First-principles data

| Crystal | Symmetry | System | Method | Spin density integrated over the atom's Voronoi cell [electrons] |
|---|---|---|---|---|
| rutile SnO2 | - | Ag substitutional on Sn (Ag_Sn), charge -1, spin 1, about D2h symmetry, nucleus: Sn with 6 O at 2.02 to 2.08 Å, 3.72 Å from the atom with the most spin, mean of 4 alike | DD-PBE0 on HSE06 geometries | 0.002 |
| 4H-SiC | P63mc | Mg on Si's site next to Si on C's site, 4H polytype, charge +3, spin 1/2, on the quasi-cubic site of C and the quasi-cubic site of Si, about Cs symmetry, nucleus: Mg with 3 C at 2.15 to 2.52 Å and 3 Si at 2.37 to 2.39 Å, part of the defect, 2.37 Å from the atom with the most spin | r2SCAN on HSE06 geometries | 0.132 |
| diamond-cubic Ge | Fd-3m | Sb on Ge's site next to a vacancy of Ge, at the measured lattice, charge 0, spin 1/2, about Cs symmetry, nucleus: Ge with 4 Ge at 2.45 to 2.49 Å, 5.98 Å from the atom with the most spin, mean of 2 alike | r2SCAN on HSE06 geometries | 0.020 |
| monoclinic ZrO2 | - | S substitutional on O (S_O), charge -1, spin 1/2, on the O site with 3 Zr at a mean 2.09 Å, about C1 symmetry, nucleus: Zr with 7 O at 2.07 to 2.28 Å, 3.17 Å from the atom with the most spin | r2SCAN on HSE06 geometries | 0.164 |